DFT results

BaAu2Zn6 (P4/mmm) / r²SCAN / plasma frequency 6.34 eV / root-mean-square Fermi velocity 9.65 ×10⁵ m/s / ρ0 × λ 12.4 ×10⁻¹⁶ Ω m² / min. plasma freq. 4.49 eV / largest principal value of ωp 7.08 eV / resistivity × MFP along the best axis 10.1 ×10⁻¹⁶ Ω m²
La2Mg7 (R-3m) / r²SCAN / density of states at the Fermi energy 0.74 per eV per atom
NbPt7 (C2/m) / r²SCAN / PDOS(EF) of niobium 4d orbitals per eV per atom of Nb 0.39 / PDOS(EF) of platinum 5d orbitals per eV per atom of Pt 0.66
TaNb2Ga (P4/mmm) / r²SCAN / mean Bader basin volume V_Bader of Ta 18.3 Å^3 / mean Bader basin volume V_Bader of Nb 16.6 Å^3 / mean Bader basin volume V_Bader of Ga 17.2 Å^3
BiOF (P21/c) / r²SCAN / energy above hull (E_hull) 30 meV/atom / cohesive energy (E_coh) 3.92 eV/atom / volumetric mass density 8.05 g/cm3 / ΔEf with SOC -1.752 eV/atom; vs lab value: BiOF (E0_1 type, P4/nmm): density 9.1 g/cm³
Hf3NiRhAuAl3 (P-6) / r²SCAN / mean Bader basin volume V_Bader of Hf 14.0 Å^3 / mean Bader basin volume V_Bader of Ni 24.8 Å^3 / mean Bader basin volume V_Bader of Rh 25.7 Å^3 / mean Bader basin volume V_Bader of Au 28.7 Å^3 / mean Bader basin volume V_Bader of Al 10.0 Å^3
La2SiO4Te (Pbcm) / r²SCAN / ratio of bulk to shear moduli (K/G) 2.26 / P-wave velocity VP 5.30 km s⁻¹ / transverse elastic wave velocity vt 2.80 km s⁻¹ / average sound velocity 3.13 km s⁻¹ / Debye temperature 363 K / minimum lattice thermal conductivity 0.92 W/(m·K)
Ta4RhIr3 (Pmmm) / r²SCAN / real permittivity ε′ at 633 nm 12 / imaginary part of the dielectric constant at a wavelength of 633 nm 15
NiB2O4 (C2/c) / r2SCAN+U / V/N 7.7 Å³/atom
SrAuZn2Al (Imm2) / r²SCAN / N(EF) including spin-orbit coupling 0.49 per eV per atom
HfTa5Nb4 (P4/mmm) / r²SCAN / interband part of Im ε(ω) at a photon energy of 3 eV 16 / interband part of Im ε(ω) at a photon energy of 5 eV 20
SrPdPtGa5 (Imm2) / r²SCAN / mean Bader basin volume V_Bader of Sr 18.9 Å^3 / mean Bader basin volume V_Bader of Pd 21.6 Å^3 / mean Bader basin volume V_Bader of Pt 24.7 Å^3 / mean Bader basin volume V_Bader of Ga 17.1 Å^3
Y4Pd15In (P4/mmm) / r²SCAN / shortest Pd–In distance 2.81 Å / nearest-neighbour Pd–Pd distance 2.81 Å / shortest Y–Pd distance 2.89 Å
C8H5ClN2O2 (P21/c) / r2SCAN+SOC / band gap Eg including spin-orbit coupling (r2SCAN) 2.22 eV
LaIn2Bi3 (Cmmm) / r2SCAN+rVV10 / ρ × λ (worst axis) 36.5 ×10⁻¹⁶ Ω m²
HfRh5Si (P4/mmm) / r²SCAN / bare Drude plasma energy 4.88 eV / minimum unscreened ħω_p over polarizations 4.54 eV / energy of the lowest plasmon mode 22.19 eV / localized surface plasmon resonance quality factor −ε1/ε2 at 633 nm 0.10 / αs (opaque sample) 38 % / light transmittance τv of a 10 nm layer 24 %